AM05 run on Zn4Pb3GeO8, nanosheet (remark: doubtful: the cell and its end members may not have kept one structure) finished: mixing enthalpy ΔH_mix with respect to ZnPbO2 and ZnGeO2 in the same 2D structure = -17.06 meV per atom